Simulation summary

Cs3La3PuO8 in R-3m | r2SCAN | distance between the nearest plutonium and oxygen atoms: 2.27 angstrom | distance between the nearest lanthanum and oxygen atoms: 2.43 angstrom | distance between the nearest cesium and oxygen atoms: 3.15 angstrom
MgCr2HfS6 in R3 | r2SCAN shifted to the HSE06 gap | ordinary index n_o at 589 nm (E ⊥ c): 3.36 | c-axis refractive index at 589 nm: 4.31
hafnium nitride in P6_3/mmc | r2SCAN | mean net atomic charge of Hf from Bader analysis: 1.92 e | mean net atomic charge of N from Bader analysis: -1.92 e
Mg2VCl6 in C2/m | r2SCAN+U+rVV10 shifted to the HSE06 gap | direct absorption onset at α = 1 μm⁻¹: 4.82 eV | calculated offset of the absorption onset above the band gap: 0.20 eV | direct absorption onset at α = 10 μm⁻¹: 7.15 eV | optical absorption coefficient for vertical transitions at a wavelength of 589 nm: 0.00 per μm | theoretical maximum power conversion efficiency of a 0.5 μm thick solar cell from direct absorption: 0.0 %
Ba2Pd4Ga3Si in P-4m2 | r2SCAN | ρλ product along the least favorable axis: 44.2 ×10⁻¹⁶ Ω m²
K3Li2IO6 in C2/m | r2SCAN | distance between the nearest iodine and oxygen atoms: 1.90 angstrom | distance between the nearest lithium and oxygen atoms: 1.98 angstrom | distance between the nearest potassium and oxygen atoms: 2.63 angstrom
MnWO3Cl2 in Cmcm | r2SCAN+U | formation energy from the elements: -1.89 eV atom⁻¹
LaMgPtAl in Cmc2_1 | r2SCAN | La 5d electron count per atom (filled states): 2.4 | lanthanum 5d band centre (filled states only, Fermi level at zero): -2.48 eV | La 4f electron count per atom (filled states): 0.2 | lanthanum 4f band centre (filled states only, Fermi level at zero): -1.95 eV | Pt 5d electron count per atom (filled states): 9.1 | platinum 5d band centre (filled states only, Fermi level at zero): -3.83 eV